DFT results

Crystal  Case  Functional  Remark  Result
surface reaction CH2CHCH2(ads) + O(ads) → CH2CHCH(ads) + OH(ads) on Ru(0001)  -  rev-vdW-DF2  -  stretched C-H bond length in the TS geometry (bond breaking) 1.48 angstrom; r(H···O) of the newly forming bond in the transition structure 1.28 angstrom; rigid-slab imaginary frequency at the first-order saddle point, given as a positive number 1574 1/cm; q_ads(TS), net Bader charge -1.15 e; change in forward activation energy on including zero-point energy -0.14 eV
reaction hfac* + O* → CF3C(O)CC(CF3)O* + OH* on Ir(211)  hfac: hexafluoroacetylacetonate  rev-vdW-DF2  a much lower path may exist  stretched C-H bond length in the TS geometry (bond breaking) 1.32 angstrom; r(H···O) of the newly forming bond in the transition structure 1.29 angstrom; rigid-slab imaginary frequency at the first-order saddle point, given as a positive number 1243 1/cm; q_ads(TS), net Bader charge -1.33 e; change in forward activation energy on including zero-point energy -0.14 eV
the reaction CHC(O)CHC(C)O* → CC(O)CHC(C)O* + H* on Mo(111)  -  rev-vdW-DF2  -  stretched C-H bond length in the TS geometry (bond breaking) 1.41 angstrom; rigid-slab imaginary frequency at the first-order saddle point, given as a positive number 738 1/cm; q_ads(TS), net Bader charge -3.05 e; change in forward activation energy on including zero-point energy -0.18 eV